Computed values

Compound	Case	Theory	Remark	Hirshfeld charge on the W atom [e]	Least positive Hirshfeld charge on one Cl atom [e]	Most positive Hirshfeld charge on one Cl atom [e]	Hirshfeld charge on the trimethylsiloxo ligand [e]	Hirshfeld spin population on the W atom	Lowest Hirshfeld spin population on one Cl atom
gaseous WCl5(OSiMe3)⁺	doublet, cation of: pentachloro(trimethylsiloxo)tungsten	ωB97X-D3(BJ)	the ion is at best metastable	0.66	-0.03	0.06	0.26	0.01	0.00